Simulation summary

Within HSE06, INiO6Rb in P312 is found to have a computed smallest direct gap of 3.234 eV.
Within PBEsol, CdSe3Zn2 in Cmc2_1 (on the lattice of Zn2CdS3) is found to have a hole mass (harmonic mean over directions) of 0.275 m_e.
Within r²SCAN, Ba4Pt in Pm-3m is found to have a lattice constant a of 6.375 Å, a density of 4.770 g/cm³, a mean distance to the nearest neighbour of 3.452 Å, a shortest distance from Pt to its first shell of neighbours of 3.188 Å and a longest distance from Pt to its first shell of neighbours of 3.188 Å.
In2Te2S3 in C2/m was studied in r2SCAN+rVV10, where its volume equals 28 Å³/atom.
Fe2Nb3W in P4/mmm was studied in PBEsol, where its volume equals 15 Å³/atom.
Within MACE-MPA-0 (machine-learned potential), Al7Co2Mn2 in C2/m (remark: without LO-TO splitting) is found to have a top optical phonon of 390 cm-1.
ordered Cs2PdTe1.5Se0.5 in Cmc2_1 (Cm order with 50% unlike pairs) was studied in optB88-vdW, where its mean electron mass equals 0.60 m_e.
thortveitite-type manganese pyrophosphate was studied in PBEsol, where its largest spin moment on one atom equals 4.510 μB.
Within r²SCAN, CoGeTa in P4_2/mmc is found to have a density of 11.01 g/cm³ and a mean distance to the nearest neighbour of 2.484 Å.
Within r²SCAN, CaAg2GeS4 in I-42m (-1.5% uniaxial strain along [001], other dimensions held) is found to have a computed band gap of 0.4 eV.
Within HSE06, Al3CuP2Te2 in P-4m2 is found to have an elastic constant C33 of 99.02 GPa, an elastic constant C44 of 42.52 GPa, a Poisson's ratio (Hill average) of 0.286, a longitudinal speed of sound in a polycrystal of 5.383 km/s, a transverse speed of sound in a polycrystal of 2.948 km/s and an elastic Debye temperature of 340.2 K.
Within PET-MAD-S 1.6+D3(BJ) (machine-learned potential), BeHg3Se2Te2 in Cmm2 is found to have an energy of formation of -0.3 eV/atom.